Calculated properties

bixbyite In₂O₃ (Ia3̄, #206), Mo substituting for In (MoIn), charge +2, spin 1/2, on the In site with 6 O at a mean 2.19 Å, about C2 symmetry, nucleus: In with 6 O at 2.14 to 2.42 Å, 3.43 Å from the atom with the most spin, mean of 2 alike by PBEsol on HSE06 geometries (remark: the isotropic part lacks core polarization) → isotropic part of the ¹¹⁵In hyperfine interaction 88.2 MHz, anisotropic ¹¹⁵In hyperfine interaction constant b (A∥ = a + 2b) 0.78 MHz